| compound | system | method | remark | result |
|---|---|---|---|---|
| (2×1) Si(100) with F on every dimer atom, one each | etch step (*Si)SiF3 → *SiF + SiF2(g) (SiF2 leaving; once the site has reacted with 2 F2), simulation cell with a 1.18 nm² cross-section parallel to the surface | HSE06-D3(BJ)//r2SCAN+rVV10 | not checked against measurements | reaction energy (to the adsorbed products, before desorption) 2.04 eV |
| clean Cu(111) | reaction RuO4 → RuO3* + O* at a full inhibitor layer of pivalic acid (bound by tBuCOOH → C5H9O2* + ½ H2; 3.4 per nm²), cell footprint 1.48 nm² | r2SCAN+rVV10 | not checked against measurements; the inhibitors move aside, over an unknown barrier | reaction energy (from the separated reactants to the adsorbed products) -3.18 eV |
| clean W(110) | reaction C4H7O* + H2O → butanal + OH* at a full inhibitor layer of butanal (bound by butanal → C4H7O* + ½ H2; 4.0 per nm²), cell footprint 1.48 nm² | r2SCAN+rVV10 | this method missed its lab check on layers' densities and losses | reaction energy (from the separated reactants to the adsorbed products) -0.38 eV |
| the reaction H2O* + F* → HF* + OH* on Mo(110) precovered with 10.7 F per nm² | 1.12 nm² cell | optB88-vdW//rev-vdW-DF2 | not checked against measurements; the layer rearranges into a higher form than its reference, and a lower one may exist; an adsorbed state may be short-lived; the layer has a lower arrangement that the search missed | reaction energy (each species adsorbed separately) 0.27 eV |
| methylated a-SiO₂ representing SiOCH, with surface densities of 2.8 nm⁻² for Si-CH₃ and 1.4 nm⁻² for OH | reaction O-H* + TaCl5 → O-TaCl4* + HCl, cell footprint 1.45 nm² | r2SCAN+rVV10 | not checked against measurements; one patch of a glass that a learned potential made; the slab may have a lower form | reaction energy (from the separated reactants to the adsorbed products) -0.60 eV; reaction energy (from the separated reactants to the separated products) -0.38 eV; desorption energy of the gaseous product 0.22 eV |
| elementary step CH₂C* → CH₂* + C* on the Si termination of C49-TiSi₂(021) in the a < c < b cell setting | - | RPBE//rev-vdW-DF2 | not checked against measurements | reaction energy (each species adsorbed separately) -0.18 eV |
| hydroxylated monoclinic ZrO₂(-111) with 4.5 bridging OH nm⁻² | reaction O-H* + HfCp(OMe)3 → O-Hf(OMe)3* + CpH (HfCp(OMe)3 = (cyclopentadienyl)trimethoxohafnium), cell footprint 1.33 nm² | HSE06-D3(BJ)//r2SCAN+rVV10 | not checked against measurements | reaction energy (from the separated reactants to the adsorbed products) -3.62 eV; reaction energy (from the separated reactants to the separated products) -2.82 eV; desorption energy of the gaseous product 0.81 eV |
| clean germanium (100) surface with p(2×2) ordering of buckled dimers | reaction GeH4 → GeH3* + H*, cell footprint 1.28 nm² | rev-vdW-DF2//r2SCAN+rVV10 | not checked against measurements | reaction energy (from the separated reactants to the adsorbed products) -1.13 eV |
| reaction RuO(Cp)* → RuO* + (Cp)* on Ru(0001) | - | RPBE//rev-vdW-DF2 | this method puts whole depositions too far uphill | reaction energy (each species adsorbed separately) 0.09 eV |
| amorphous Al2O3 with 7.2 OH per nm² | reaction [C4H9O3P]H* + HfCl4 → [C4H9O3P]HfCl3* + HCl at a full inhibitor layer of butylphosphonic acid (bound by BuPO3H2 + OH* → PC4H10O3* + H2O; 5.4 per nm²), less one molecule per cell,, 1.11 nm² cell | rev-vdW-DF2//r2SCAN+rVV10 | not checked against measurements; a chelated product may be lower; one patch of a glass that a learned potential made; the reference layer relaxed to a lower form; the slab has a lower form | reaction energy (from the separated reactants to the adsorbed products) -0.19 eV; reaction energy (from the separated reactants to the separated products) -0.14 eV |
| Langmuir–Hinshelwood step cyclo[C(CHCH₂)CHCHCHCH](a) + O(a) → cyclo[C(CHCH)CHCHCHCH](a) + OH(a) over Rh(211) | - | optB88-vdW//rev-vdW-DF2 | not checked against measurements | reaction energy (each species adsorbed separately) 0.22 eV |
| reaction IrO(cod)* → Ir(cod)* + O* on Ir(211) | cod: 1,5-cyclooctadiene | rev-vdW-DF2 | this method puts whole depositions too far uphill | reaction energy (each species adsorbed separately) -0.70 eV |
| the reaction Nb(CH3)Cl* → NbCl* + CH3* on Si-terminated NbSi2(10-12) | - | RPBE//rev-vdW-DF2 | this method puts whole depositions too far uphill | reaction energy (each species adsorbed separately) -0.64 eV |
| *(CH₃)₃CN → *CH₃C(CH₂)(CH₃)N + *H on t-WSi₂(112) (tetragonal phase, Si-terminated) | - | optB88-vdW//rev-vdW-DF2 | not checked against measurements | reaction energy (each species adsorbed separately) -0.52 eV |
| elementary step SiFI₂* → SiI₂* + F* on Si-terminated MoSi₂(10-11) (hexagonal phase) | - | optB88-vdW//rev-vdW-DF2 | not checked against measurements; an adsorbate has partly split; the surface itself rearranges | reaction energy (each species adsorbed separately) -0.29 eV |
| bare β-Si3N4(10-10) | etch step *NH + HBr(g) → Br (on 1 Si) + *NH-H (HBr splitting its H-Br bond; once the site has reacted with 1 HBr), 1.32 nm² cell | r2SCAN+rVV10 | not checked against measurements; other bonds change too | reaction energy (from the separated reactants to the product) -4.10 eV |
| a-HfO₂ with a surface OH coverage of 6.7 per nm² | reaction O-H* + HfCl4 → O-HfCl3* + HCl at a full inhibitor layer of acetic acid (bound by AcOH + OH* → C2H3O2* + H2O; 6.7 per nm²), less one molecule per cell,, cell footprint 1.19 nm² | rev-vdW-DF2//r2SCAN+rVV10 | not checked against measurements; one patch of a glass that a learned potential made | reaction energy (from the separated reactants to the separated products) -0.77 eV |
| amorphous SiCN:H dielectric whose H atomic fraction is 39% (represented by Si₃₆N₂₂C₂₈H₅₄) | reaction Si-N + HBr → Si-Br + H-N of one molecule with one Si-N bond, typical-bond average, N = 3 | r2SCAN on r2SCAN+rVV10 geometries | the same calculation in r2SCAN+rVV10 missed its lab check on reaction energies; the glass is a bond-switching model; many such bonds gave no path | reaction energy (from the free gas and the empty glass, negative if favourable) -0.01 eV |
| clean GaAs(001)-c(4×4)β surface | reaction PH3(g) → PH2* + H* (dissociative adsorption) at the two atoms of one dimer (bare As and bare As), for the centre dimer of a block in a cell of 1.28 nm² | rev-vdW-DF2//r2SCAN+rVV10 | not checked against measurements; other bonds change too | reaction energy (from the separated reactants to the product) 1.05 eV |
| otherwise clean Ge(001)-2x1, the first atom's dimer partner being one B atom | reaction H* + H* → H2(g) (recombinative desorption) at neighbouring atoms of two dimers in one row (Ge-H and Ge-H), cell cross-section 2.56 nm² parallel to the surface | RPBE//r2SCAN+rVV10 | not checked against measurements | reaction energy (to the separated products) 0.56 eV; reaction energy (to the adsorbed products, before desorption) 0.58 eV; desorption energy of the gaseous product -0.02 eV |
| dissociation of adsorbed CH₃CCH₃ into CH₃CCH₂* and H* on Al-terminated Al₃Ti(110) | - | RPBE//rev-vdW-DF2 | not checked against measurements | reaction energy (each species adsorbed separately) 0.43 eV |
| the reaction SiH2F2* → SiHF2* + H* on Si-terminated Mo3Si(110) | - | r2SCAN+rVV10//rev-vdW-DF2 | not checked against measurements | reaction energy (each species adsorbed separately) 0.45 eV |
| a-Ta₂O₅ with a surface OH coverage of 4.7 per nm² | reaction O-H* + RuCp2 → O-Ru(C5H5)* + CpH (RuCp2 = bis(cyclopentadienyl)ruthenium), cell footprint 1.27 nm² | optB88-vdW//r2SCAN+rVV10 | not checked against measurements; one patch of a glass that a learned potential made; the slab has a lower form | reaction energy (from the separated reactants to the adsorbed products) -0.44 eV; reaction energy (from the separated reactants to the separated products) 1.03 eV; desorption energy of the gaseous product 1.48 eV |
| *CHOH → *CH + *OH on β-Mo₂N(001) (Mo/N-terminated) | - | optB88-vdW//rev-vdW-DF2 | not checked against measurements; the program warned about an electronic state | reaction energy (each species adsorbed separately) -1.70 eV |
| a-Si₂N₂O | reaction Si-N + H2O → Si-OH + H-N of one molecule with one Si-N bond, single typical site: bond length 1.75 Å, Si under attack with 4 N neighbors, departing N with 3 Si neighbors and angles to the bond of 90° and 151° | PBE0-D3(BJ) on r2SCAN+rVV10 geometries | the same calculation in r2SCAN+rVV10 missed its lab check on reaction energies; a learned potential made the glass | reaction energy (from the free gas and the empty glass, negative if favourable) 0.75 eV |
| surface dissociation step AlH₃Cl* + * → AlH₃* + Cl* on Al/Rh-terminated RhAl(110) | - | optB88-vdW//rev-vdW-DF2 | this method puts whole depositions too far uphill | reaction energy (each species adsorbed separately) 0.29 eV |
| amorphous SiO2 with one OH group to six Si (modelled as Si36O75H6) | reaction Si-O + NH3 → Si-NH2 + H-O of one molecule with one Si-O bond, mean over 3 typical bonds | rev-vdW-DF2 on r2SCAN+rVV10 geometries | the same calculation in r2SCAN+rVV10 missed its lab check on reaction energies; the glass is a bond-switching model | reaction energy (from the free gas and the empty glass, negative if favourable) 0.88 eV |
| the reaction AlClF* → AlF* + Cl* on Al/Co-terminated CoAl(110) | - | optB88-vdW//rev-vdW-DF2 | this method puts whole depositions too far uphill | reaction energy (each species adsorbed separately) -0.24 eV |
| w-CoO(0001) with a bridging OH density of 5.7 × 10¹⁴ cm⁻² (Co native oxide model) | reaction [C2H3O2]* + MoCl5 → Cl* + [C2H3O2]MoCl4* at a full inhibitor layer of acetic acid (bound by AcOH + OH* → C2H3O2* + H2O; 5.7 per nm²), cell footprint 1.40 nm² | rev-vdW-DF2//r2SCAN+rVV10 | not checked against measurements; its electronic state is in doubt; other bonds change too; this method nearly closes the oxide's gap | reaction energy (from the separated reactants to the adsorbed products) -0.41 eV |
| silicon-rich hydrogenated amorphous silicon nitride (SiN:H) with 13% H (modelled as Si52N56H16) | reaction Si-H + HF → Si-F + H2 of one molecule with one Si-H bond, at one 1.47 Å bond picked for a low transition state, with the attacked Si bonded to 1 H and 3 N, and the leaving H to 1 Si | rev-vdW-DF2 on r2SCAN+rVV10 geometries | the same calculation in r2SCAN+rVV10 missed its lab check on reaction energies; the glass is a bond-switching model | reaction energy (from the free gas and the empty glass, with the by-product removed to the gas, negative if favourable) -1.28 eV |
| TiN(111) slab with F adatoms filling all the positions that would continue the N sublattice | reaction Ru(tmm)(CO)3 → Ru(tmm)(CO)2* + CO (Ru(tmm)(CO)3 = tricarbonyl(trimethylenemethane)ruthenium), cell footprint 0.93 nm² | RPBE//r2SCAN+rVV10 | not checked against measurements | reaction energy (from the separated reactants to the separated products) 2.14 eV |
| dissociation of adsorbed SiClI into SiI* and Cl* on Si-terminated TaSi₂(10-12) | - | optB88-vdW//rev-vdW-DF2 | not checked against measurements | reaction energy (each species adsorbed separately) -0.70 eV |